lithium aluminum disulfide (P3m1) by r²SCAN => net magnetic moment μ 0.0 μB per atom
CuGeLa<sub>3</sub>S<sub>7</sub> (P6<sub>3</sub>) by r²SCAN => net magnetic moment μ 0.0 μB per atom